We ran RPBE//rev-vdW-DF2 on the reaction HCl* → Cl* + H* on Mo(110) precovered with 5.3 C per nm² (1.12 nm² cell) (remark: the surface itself rearranges; the layer rearranges into a lower form than its reference; the layer has a lower arrangement that the search missed; the saddle is mainly another motion than the bond's breaking) and found that its reverse activation barrier from the separately adsorbed products is 2.50 eV.
When the bond-breaking step Si2H6* → SiH3SiH2* + H* on chlorine-precovered rhodium (111), 4.0 Cl nm⁻² (slab cell with a surface area of 1.01 nm²) is calculated with RPBE//rev-vdW-DF2 (remark: a bond is so stretched that an adsorbate may be little more than its pieces; an adsorbed state may be short-lived; the saddle is mainly another motion than the bond's breaking), the reverse activation barrier from the separately adsorbed products is 2.67 eV.
We ran RPBE//rev-vdW-DF2 on the reaction SiH4* + Cl* → SiH3* + HCl* on Co/Si-terminated CoSi(100) precovered with 8.5 Cl per nm² (slab cell with a surface area of 1.17 nm²) (remark: the surface itself rearranges; the barrier may be too high, as the path starts above the reactants' lowest state; the layer rearranges into a higher form than its reference, and a lower one may exist) and found that its reverse activation barrier from the separately adsorbed products is 2.82 eV.
We ran optB88-vdW//rev-vdW-DF2 on the surface reaction H2(ads) → 2 H(ads) on Ru(0001) with 1.3 preadsorbed EtCp ligands per nm² (slab cell with a surface area of 1.59 nm²) (remark: the same calculation in rev-vdW-DF2 missed its lab check on clean surfaces' barriers) and found that its reverse activation barrier from the separately adsorbed products is 0.65 eV and its energy of the transition state relative to the gas-phase reactant is -0.36 eV.